Calculated properties

At the DFT-PBE level, Ge3Si3N8 [Imm2] (+2.25% uniaxial strain along [100]) shows a distance from nitrogen to the furthest atom in its first coordination sphere of 2.015 Å and a strain averaged over the two transverse directions of -0.389 %.

According to DFT-PBEsol, Hf5NbN6 [C2/m] (+1% uniaxial strain along [100]) has a distance from nitrogen to the furthest atom in its first coordination sphere of 2.289 Å and a strain averaged over the two transverse directions of -0.254 %.

At the DFT (r2SCAN) level, Zr2TaNbN4 [Pmm2] shows a distance from nitrogen to the furthest atom in its first coordination sphere of 2.306 Å.

At the DFT-PBE level, Hf3Zr4N7 [C2/m] (+1% biaxial strain in the (100) plane) shows a distance from nitrogen to the furthest atom in its first coordination sphere of 2.336 Å and a (100) out-of-plane strain of -0.802 %.

According to DFT-PBEsol, GaAl3N4 [Pm] (+2% biaxial strain in the (010) plane) has a distance from nitrogen to the furthest atom in its first coordination sphere of 1.984 Å and a (010) out-of-plane strain of -1.131 %.

At the DFT-PBEsol level, orthorhombic magnesium silicon nitride (+1% uniaxial strain along [100]) shows a distance from nitrogen to the furthest atom in its first coordination sphere of 1.768 Å and a strain averaged over the two transverse directions of -0.264 %.

According to DFT-PBEsol, Si5GeN8 [Pm] (-0.75% uniaxial strain along [100]) has a distance from nitrogen to the furthest atom in its first coordination sphere of 1.831 Å and a strain averaged over the two transverse directions of 0.209 %.

At the DFT-PBEsol level, orthorhombic tritantalum pentanitride (-3% biaxial strain in the (001) plane) shows a distance from nitrogen to the furthest atom in its first coordination sphere of 2.224 Å and a (001) out-of-plane strain of 2.619 %.

At the DFT (r2SCAN) level, YSc3InN5 [Imm2] (at 10 GPa) shows a distance from nitrogen to the furthest atom in its first coordination sphere of 2.354 Å and a relative change in volume ΔV/V0 of -4.556 %.

According to DFT-PBE, orthorhombic ZnGeN2 [Pna21] (-0.5% biaxial strain in the (001) plane) has a distance from nitrogen to the furthest atom in its first coordination sphere of 2.058 Å and a (001) out-of-plane strain of 0.242 %.

At the DFT-PBEsol level, Sc5In2GaN8 [Cm] (+1.5% uniaxial strain along [100]) shows a distance from nitrogen to the furthest atom in its first coordination sphere of 2.351 Å and a strain averaged over the two transverse directions of -0.292 %.

At the DFT-PBEsol level, Zr5TiN6 [C2/m] (+4.5% uniaxial strain along [001]) shows a distance from nitrogen to the furthest atom in its first coordination sphere of 2.360 Å and a strain averaged over the two transverse directions of -1.137 %.

According to r²SCAN+rVV10, AlB3N4 [Imm2] has a distance from nitrogen to the furthest atom in its first coordination sphere of 1.566 Å.

At the DFT-PBEsol level, InGaAl2N4 [Pm] (-0.75% uniaxial strain along [100]) shows a distance from nitrogen to the furthest atom in its first coordination sphere of 2.151 Å and a strain averaged over the two transverse directions of 0.175 %.

At the DFT-PBEsol level, TaNb2N3 [Amm2] (+1.5% uniaxial strain along [010]) shows a distance from nitrogen to the furthest atom in its first coordination sphere of 2.232 Å and a strain averaged over the two transverse directions of -0.346 %.

At the DFT-PBEsol level, HfZrTiN3 [Imm2] (-0.75% uniaxial strain along [100]) shows a distance from nitrogen to the furthest atom in its first coordination sphere of 2.280 Å and a strain averaged over the two transverse directions of 0.201 %.